Calculated properties

According to DFT-PBEsol, L11 NiCu(10-10) (d_slab = 5.7 Å) has a work function φ of 4.92 eV.
At the DFT-r2SCAN level, an atomically thin sheet of monoclinic ordered Hf₀.₅Ti₀.₅SSe (space group No. 10) (2-layer-thick film) shows a work function φ of 5.65 eV.
According to r2SCAN+D3(BJ)-ATM, a sheet of 1T-TiSe2 (space group P-3m1) (2 layers) has a work function φ of 5.50 eV.
According to DFT-PBEsol, the (110) surface of FePtNi2 (space group Pmmm) (8.4 Å film) has a work function φ of 5.24 eV.
According to DFT (LDA), an atomically thin sheet of monoclinic InGaNSb (space group No. 8) (1L) (remark: doubtful) has a work function φ of 4.61 eV.
According to DFT-PBEsol, face-centered cubic Ti(001) (d_slab = 12.2 Å) has a work function φ of 4.15 eV. When Ti (P63/mmc) is measured, the work function is 4.17 eV (photoelectric).
At the DFT-PBEsol level, monoclinic HfCoNiSi₂(010) (space group No. 12) (d_slab = 3.7 Å) shows a work function φ of 4.71 eV.
According to RPBE, the (001) surface of WMo2Si6 (space group Immm) (9.6 Å film) has a work function φ of 4.66 eV.
At the DFT-PBE level, the (100) surface of TiIrO4 (space group I-4m2) (5.8 Å film) shows a work function φ of 5.67 eV.
At the DFT-PBEsol level, the (11-20) surface of CoAl (space group R-3m) (6.7 Å film) shows a work function φ of 4.20 eV.
According to DFT-PBEsol, cubic VCoSi(110) (space group No. 216) (d_slab = 11.4 Å) has a work function φ of 4.52 eV.
At the optB88-vdW level, a (0001)-cut slab of Cu (approximately 14 Å thick, with Ag on the outermost Cu sites) (remark: doubtful) shows a work function φ of 4.90 eV.
According to RPBE, the (001) surface of Al (space group Fm-3m) (6.1 Å film) has a work function φ of 4.27 eV. In the lab, it shows a work function of 4.41 eV (fcc, (001) face).
At the WC level, hexagonal SrAlSi(11-20) (space group No. 187) (d_slab = 4.2 Å) shows a work function φ of 3.39 eV.
According to DFT-PBEsol, orthorhombic Hf₂TiC₃(010) (space group No. 71) (d_slab = 9.0 Å) has a work function φ of 4.26 eV.
At the PW91 level, the (101) surface of L10 NiFe (space group P4/mmm) (10.1 Å film) shows a work function φ of 4.83 eV.
At the DFT-r2SCAN level, a (110)-cut slab of W (approximately 13 Å thick, with Ag on the outermost W sites) shows a work function φ of 4.47 eV.
According to DFT-PBE, tetragonal TaNiAl₂(100) (space group No. 119) (d_slab = 7.5 Å) has a work function φ of 4.10 eV.
According to DFT-PBE, the (100) surface of CuNiAl (space group I4mm) (5.9 Å film) has a work function φ of 4.31 eV.
At the DFT-PBE level, monoclinic WAs₂(100) (space group No. 12) (d_slab = 4.0 Å) shows a work function φ of 4.50 eV.
According to DFT-PBE, 3R-CaSi₂(10-11) (d_slab = 16.1 Å) has a work function φ of 3.84 eV.
According to DFT (LDA), tetragonal NbAs(110) (space group No. 109) (d_slab = 7.3 Å) has a work function φ of 4.31 eV.
According to DFT-PBEsol, the (100) surface of NaZnSb (space group P4/nmm) (6.6 Å film) has a work function φ of 3.52 eV.
At the DFT-PBE level, NiAs-type CrSb(11-20) (space group No. 194) (d_slab = 4.0 Å) shows a work function φ of 5.08 eV.
According to DFT-PBEsol, tetragonal LaRhSi₃(100) (space group No. 107) (d_slab = 8.5 Å) has a work function φ of 4.04 eV.
According to DFT-HSE06, a neutral S_Se center in a sheet of TiSSe (36-atom supercell) (remark: doubtful: this k-mesh is coarse for a metal) has a work function φ of 5.29 eV.
At the DFT (LDA) level, an atomically thin sheet of monoclinic HfSnS₂Se₂ (space group No. 10) (1L) shows a work function φ of 6.09 eV.
According to RPBE, tetragonal CoCu₂(001) (space group No. 139) (d_slab = 16.9 Å) has a work function φ of 4.37 eV.
At the r2SCAN+rVV10 level, orthorhombic CaBi₂(001) (space group No. 63) (d_slab = 9.1 Å) shows a work function φ of 3.74 eV.
According to DFT-PBEsol, the (100) surface of InBi (space group P4/nmm) (12.2 Å film) has a work function φ of 4.05 eV.
At the DFT-r2SCAN level, the (100) surface of Fe2Ni (space group C2/m) (12.3 Å film) shows a work function φ of 4.93 eV.
According to DFT-r2SCAN, a (10-10)-cut slab of AuZnGa (≈12-Å-thick layer with the outermost Au substituted by Cu, indices in the ordered crystal's lattice basis) has a work function φ of 4.61 eV.